{"compound": "(-111) face of bare monoclinic ZrO2", "system": "ordered monolayer of the sulfonic acid C6H6O3S (R-SO3H → RSO3* + H*, R = phenyl, H* on a surface anion), 2.25 molecules per nm², 1 per cell", "method": "optB88-vdW on rev-vdW-DF2 geometries", "remark": "not checked against measurements", "per-molecule reaction energy ΔEr (from the uncoated surface and gaseous reactant, ΔEr < 0 favorable) [eV]": -3.59}
{"compound": "bare (010) facet of the β polymorph of Ga2O3", "system": "ordered monolayer of the phosphonic acid C8H19O3P (R-PO(OH)2 → RPO3H* + H*, R = octyl, H* on a surface anion), 1.46 molecules per nm², 1 per cell", "method": "rev-vdW-DF2", "remark": "not checked against measurements; the uncoated surface has a lower, rebuilt form; protons moved, so the layer isn't quite the equation's product", "per-molecule reaction energy ΔEr (from the uncoated surface and gaseous reactant, ΔEr < 0 favorable) [eV]": -4.99, "reaction energy per unit area relative to the uncoated surface and gas-phase molecules (negative = favorable) [eV/nm²]": -7.3}
{"compound": "clean Re(0001)", "system": "ordered monolayer of the amine C10H6F17N (R-NH2 → RNH2*, R = 1H,1H,2H,2H-perfluorodecyl), 3.05 molecules per nm², 1 per cell", "method": "rev-vdW-DF2", "remark": "not checked against measurements", "per-molecule reaction energy ΔEr (from the uncoated surface and gaseous reactant, ΔEr < 0 favorable) [eV]": -1.68, "reaction energy per unit area relative to the uncoated surface and gas-phase molecules (negative = favorable) [eV/nm²]": -5.1, "substrate work function before coating [eV]": 5.26}
{"compound": "clean Ru(10-10)", "system": "ordered monolayer of the phosphonic acid C4H11O3P (R-PO(OH)2 → RPO3H* + ½ H2, R = butyl), 4.36 molecules per nm², 1 per cell", "method": "optB88-vdW on rev-vdW-DF2 geometries", "remark": "not checked against measurements", "per-molecule reaction energy ΔEr (from the uncoated surface and gaseous reactant, ΔEr < 0 favorable) [eV]": -2.90}
{"compound": "clean Ag(111)", "system": "ordered monolayer of the sulfonic acid C18H38O3S (R-SO3H → RSO3* + ½ H2, R = octadecyl), 3.97 molecules per nm², 2 per cell", "method": "r²SCAN+rVV10 on rev-vdW-DF2 geometries", "remark": "not checked against measurements", "per-molecule reaction energy ΔEr (from the uncoated surface and gaseous reactant, ΔEr < 0 favorable) [eV]": -2.52, "substrate work function before coating [eV]": 4.55}
{"compound": "bare (110) surface of RuAl", "system": "ordered monolayer of the carboxylic acid C12H22O2 (R-COOH → RCOO* + ½ H2, R = undec-10-enyl), 3.99 molecules per nm², 1 per cell", "method": "rev-vdW-DF2", "remark": "not checked against measurements; r2SCAN+rVV10's magnetism here may be an artefact", "per-molecule reaction energy ΔEr (from the uncoated surface and gaseous reactant, ΔEr < 0 favorable) [eV]": -2.17, "reaction energy per unit area relative to the uncoated surface and gas-phase molecules (negative = favorable) [eV/nm²]": -8.6, "substrate work function before coating [eV]": 4.95}
{"compound": "bare β-Mo2N(001)", "system": "ordered monolayer of the phosphonic acid C12H27O3P (R-PO(OH)2 → RPO3H* + ½ H2, R = dodecyl), 3.69 molecules per nm², 2 per cell", "method": "BEEF-vdW on rev-vdW-DF2 geometries", "remark": "not checked against measurements; r2SCAN+rVV10's magnetism here may be an artefact; the uncoated surface has a lower, rebuilt form; protons moved, so the layer isn't quite the equation's product", "per-molecule reaction energy ΔEr (from the uncoated surface and gaseous reactant, ΔEr < 0 favorable) [eV]": -3.48}
{"compound": "clean Co(0001)", "system": "ordered monolayer of the carboxylic acid C13H23F3O2 (R-COOH → RCOO* + ½ H2, R = 12,12,12-trifluorododecyl), 3.17 molecules per nm², 1 per cell", "method": "BEEF-vdW on rev-vdW-DF2 geometries", "remark": "not checked against measurements", "per-molecule reaction energy ΔEr (from the uncoated surface and gaseous reactant, ΔEr < 0 favorable) [eV]": -1.52, "substrate work function before coating [eV]": 5.14}
{"compound": "bare θ-TaN(0001), ending in Ta", "system": "ordered monolayer of the phosphonic acid C12H27O3P (R-PO(OH)2 → RPO3H* + ½ H2, R = dodecyl), 3.36 molecules per nm², 1 per cell", "method": "optB88-vdW on rev-vdW-DF2 geometries", "remark": "not checked against measurements; the uncoated surface has a lower, rebuilt form; a packing that reacted further is lower, so the layer may not last", "per-molecule reaction energy ΔEr (from the uncoated surface and gaseous reactant, ΔEr < 0 favorable) [eV]": -4.32}
{"compound": "clean Cu(110)", "system": "ordered monolayer of the phosphonic acid C4H11O3P (R-PO(OH)2 → RPO3H* + ½ H2, R = butyl), 3.72 molecules per nm², 1 per cell", "method": "rev-vdW-DF2", "remark": "not checked against measurements; a thicker slab binds a little more weakly", "per-molecule reaction energy ΔEr (from the uncoated surface and gaseous reactant, ΔEr < 0 favorable) [eV]": -2.20, "reaction energy per unit area relative to the uncoated surface and gas-phase molecules (negative = favorable) [eV/nm²]": -8.2}
{"compound": "pristine (0001) surface of hexagonal La2O3", "system": "ordered monolayer of the carboxylic acid C19H38O2 (R-COOH → RCOO* + H*, R = octadecyl, H* on a surface anion), 4.99 molecules per nm², 2 per cell", "method": "rev-vdW-DF2", "remark": "not checked against measurements; includes a rearrangement of the surface", "per-molecule reaction energy ΔEr (from the uncoated surface and gaseous reactant, ΔEr < 0 favorable) [eV]": -2.83, "reaction energy per unit area relative to the uncoated surface and gas-phase molecules (negative = favorable) [eV/nm²]": -14.1}
{"compound": "clean Ni(111)", "system": "ordered monolayer of the amine C4H11N (R-NH2 → RNH2*, R = butyl), 4.81 molecules per nm², 1 per cell", "method": "optB88-vdW on rev-vdW-DF2 geometries", "remark": "not checked against measurements", "per-molecule reaction energy ΔEr (from the uncoated surface and gaseous reactant, ΔEr < 0 favorable) [eV]": -1.23}
{"compound": "bare Ir(111)", "system": "ordered monolayer of the alcohol C12H26O (R-OH → RO* + ½ H2, R = dodecyl), 5.24 molecules per nm², 1 per cell", "method": "r²SCAN+rVV10 on rev-vdW-DF2 geometries", "remark": "not checked against measurements; a thicker slab probably binds a little more strongly", "per-molecule reaction energy ΔEr (from the uncoated surface and gaseous reactant, ΔEr < 0 favorable) [eV]": -0.89}
{"compound": "clean Ta(110)", "system": "ordered monolayer of the phosphonic acid C11H23O3P (R-PO(OH)2 → RPO3H* + ½ H2, R = undec-10-enyl), 4.35 molecules per nm², 1 per cell", "method": "BEEF-vdW on rev-vdW-DF2 geometries", "remark": "not checked against measurements", "per-molecule reaction energy ΔEr (from the uncoated surface and gaseous reactant, ΔEr < 0 favorable) [eV]": -3.39, "substrate work function before coating [eV]": 5.01}
{"compound": "bare Pt(111)", "system": "ordered monolayer of the phosphonic acid C11H23O3P (R-PO(OH)2 → RPO3H* + ½ H2, R = undec-10-enyl), 5 molecules per nm², 1 per cell", "method": "BEEF-vdW on rev-vdW-DF2 geometries", "remark": "not checked against measurements; includes a rearrangement of the surface", "per-molecule reaction energy ΔEr (from the uncoated surface and gaseous reactant, ΔEr < 0 favorable) [eV]": -0.80}
{"compound": "hydroxylated α-Al2O3(0001), with 15.3 bridging OH per nm²", "system": "ordered monolayer of the silanetriol C6H3F5O3Si (O-H* + R-Si(OH)3 → O-Si(OH)2R* + H2O, R = pentafluorophenyl), 3.41 molecules per nm², 2 per cell", "method": "r²SCAN+rVV10 on rev-vdW-DF2 geometries", "remark": "not checked against measurements; the silanes aren't cross-linked", "per-molecule reaction energy ΔEr (from the uncoated surface and gaseous reactant, ΔEr < 0 favorable) [eV]": -0.44}
{"compound": "clean rutile SnO2(110)", "system": "ordered monolayer of the carboxylic acid C13H23F3O2 (R-COOH → RCOO* + H*, R = 12,12,12-trifluorododecyl, H* on a surface anion), 3.11 molecules per nm², 2 per cell", "method": "BEEF-vdW on rev-vdW-DF2 geometries", "remark": "not checked against measurements; sensitive to the slab's thickness", "per-molecule reaction energy ΔEr (from the uncoated surface and gaseous reactant, ΔEr < 0 favorable) [eV]": -2.89}
{"compound": "clean Au(111)", "system": "ordered monolayer of the carboxylic acid C12H24O3 (R-COOH → RCOO* + ½ H2, R = 11-hydroxyundecyl), 5.49 molecules per nm², 2 per cell", "method": "rev-vdW-DF2", "remark": "not checked against measurements; without the herringbone reconstruction", "per-molecule reaction energy ΔEr (from the uncoated surface and gaseous reactant, ΔEr < 0 favorable) [eV]": -0.79, "reaction energy per unit area relative to the uncoated surface and gas-phase molecules (negative = favorable) [eV/nm²]": -4.3, "substrate work function before coating [eV]": 5.47}
{"compound": "clean Al(111)", "system": "ordered monolayer of the alcohol C4H10O (R-OH → RO* + ½ H2, R = butyl), 3.63 molecules per nm², 1 per cell", "method": "r²SCAN+rVV10 on rev-vdW-DF2 geometries", "remark": "not checked against measurements; a thicker slab binds a little more weakly", "per-molecule reaction energy ΔEr (from the uncoated surface and gaseous reactant, ΔEr < 0 favorable) [eV]": -1.38}
{"compound": "bare W(110)", "system": "ordered monolayer of the thiol C11H25NS (R-SH → RS* + ½ H2, R = 11-aminoundecyl), 4.04 molecules per nm², 2 per cell", "method": "BEEF-vdW on rev-vdW-DF2 geometries", "remark": "not checked against measurements", "per-molecule reaction energy ΔEr (from the uncoated surface and gaseous reactant, ΔEr < 0 favorable) [eV]": -2.79, "substrate work function before coating [eV]": 5.07}
{"compound": "bare rutile TiO2(110)", "system": "ordered monolayer of the amine C12H27N (R-NH2 → RNH2*, R = dodecyl), 2.61 molecules per nm², 1 per cell", "method": "rev-vdW-DF2", "remark": "not checked against measurements; sensitive to the slab's thickness", "per-molecule reaction energy ΔEr (from the uncoated surface and gaseous reactant, ΔEr < 0 favorable) [eV]": -2.28, "reaction energy per unit area relative to the uncoated surface and gas-phase molecules (negative = favorable) [eV/nm²]": -6.0}
{"compound": "4H-SiC(0001), with one OH on each top Si atom", "system": "ordered monolayer of the aminosilane C10H12F5NSi (O-H* + R-SiMe2(NMe2) → O-SiMe2R* + HNMe2, R = pentafluorophenyl), 2.44 molecules per nm², 1 per cell", "method": "r²SCAN+rVV10 on rev-vdW-DF2 geometries", "remark": "not checked against measurements; on the hexagonally stacked one of this polytype's two terraces", "per-molecule reaction energy ΔEr (from the uncoated surface and gaseous reactant, ΔEr < 0 favorable) [eV]": 0.13}
{"compound": "clean Pd(111)", "system": "ordered monolayer of the thiol C12H26S (R-SH → RS* + ½ H2, R = dodecyl), 4.36 molecules per nm², 2 per cell", "method": "optB88-vdW on rev-vdW-DF2 geometries", "remark": "not checked against measurements; r2SCAN+rVV10's magnetism here may be an artefact", "per-molecule reaction energy ΔEr (from the uncoated surface and gaseous reactant, ΔEr < 0 favorable) [eV]": -2.88}
{"compound": "bare wurtzite ZnO(10-10)", "system": "ordered monolayer of the thiol C6H6S (R-SH → RS* + H*, R = phenyl, H* on a surface anion), 2.39 molecules per nm², 2 per cell", "method": "BEEF-vdW on rev-vdW-DF2 geometries", "remark": "not checked against measurements", "per-molecule reaction energy ΔEr (from the uncoated surface and gaseous reactant, ΔEr < 0 favorable) [eV]": -1.90}
{"compound": "bare tetragonal SrTiO3(001), TiO2-ended", "system": "ordered monolayer of the carboxylic acid C7H6O2 (R-COOH → RCOO* + H*, R = phenyl, H* on a surface anion), 4.95 molecules per nm², 3 per cell", "method": "r²SCAN+rVV10 on rev-vdW-DF2 geometries", "remark": "not checked against measurements", "per-molecule reaction energy ΔEr (from the uncoated surface and gaseous reactant, ΔEr < 0 favorable) [eV]": -2.31}
{"compound": "Si(111), with one OH on each top Si atom", "system": "ordered monolayer of the aminosilane C14H16F17NSi (O-H* + R-SiMe2(NMe2) → O-SiMe2R* + HNMe2, R = 1H,1H,2H,2H-perfluorodecyl), 3.13 molecules per nm², 2 per cell", "method": "rev-vdW-DF2", "remark": "not checked against measurements", "per-molecule reaction energy ΔEr (from the uncoated surface and gaseous reactant, ΔEr < 0 favorable) [eV]": -1.00, "reaction energy per unit area relative to the uncoated surface and gas-phase molecules (negative = favorable) [eV/nm²]": -3.1}
{"compound": "bare (100) surface of ZrN", "system": "ordered monolayer of the thiol C4H10S (R-SH → RS* + ½ H2, R = butyl), 3.82 molecules per nm², 2 per cell", "method": "r²SCAN+rVV10 on rev-vdW-DF2 geometries", "remark": "not checked against measurements", "per-molecule reaction energy ΔEr (from the uncoated surface and gaseous reactant, ΔEr < 0 favorable) [eV]": -2.36, "substrate work function before coating [eV]": 2.29}
{"compound": "clean Ti(0001)", "system": "ordered monolayer of the amine C4H11N (R-NH2 → RNH2*, R = butyl), 3.85 molecules per nm², 2 per cell", "method": "BEEF-vdW on rev-vdW-DF2 geometries", "remark": "not checked against measurements; r2SCAN+rVV10's magnetism here may be an artefact; without spin, though the layer may be magnetic", "per-molecule reaction energy ΔEr (from the uncoated surface and gaseous reactant, ΔEr < 0 favorable) [eV]": -1.09}
{"compound": "bare (110) surface of NiAl", "system": "ordered monolayer of the phosphonic acid C12H27O3P (R-PO(OH)2 → RPO3* + H2, R = dodecyl), 4.33 molecules per nm², 1 per cell", "method": "r²SCAN+rVV10 on rev-vdW-DF2 geometries", "remark": "not checked against measurements", "per-molecule reaction energy ΔEr (from the uncoated surface and gaseous reactant, ΔEr < 0 favorable) [eV]": -3.13, "substrate work function before coating [eV]": 4.90}
{"compound": "bare Cu2O(111)", "system": "ordered monolayer of the carboxylic acid C12H25NO2 (R-COOH → RCOO* + H*, R = 11-aminoundecyl, H* on a surface anion), 4.84 molecules per nm², 3 per cell", "method": "r²SCAN+rVV10 on rev-vdW-DF2 geometries", "remark": "not checked against measurements; a non-stoichiometric surface may be more stable; not every molecule is bonded to the surface; protons moved, so the layer isn't quite the equation's product; includes a rearrangement of the surface", "per-molecule reaction energy ΔEr (from the uncoated surface and gaseous reactant, ΔEr < 0 favorable) [eV]": -2.35}
{"compound": "bare rutile GeO2(110)", "system": "ordered monolayer of the thiol C18H38S (R-SH → RS* + H*, R = octadecyl, H* on a surface anion), 4.2 molecules per nm², 3 per cell", "method": "optB88-vdW on rev-vdW-DF2 geometries", "remark": "not checked against measurements; sensitive to the slab's thickness; not every molecule is bonded to the surface; protons moved, so the layer isn't quite the equation's product", "per-molecule reaction energy ΔEr (from the uncoated surface and gaseous reactant, ΔEr < 0 favorable) [eV]": -3.18}
{"compound": "bare (100) surface of MgO", "system": "ordered monolayer of the amine C4H11N (R-NH2 → RNH2*, R = butyl), 3.79 molecules per nm², 1 per cell", "method": "optB88-vdW on rev-vdW-DF2 geometries", "remark": "not checked against measurements", "per-molecule reaction energy ΔEr (from the uncoated surface and gaseous reactant, ΔEr < 0 favorable) [eV]": -1.02}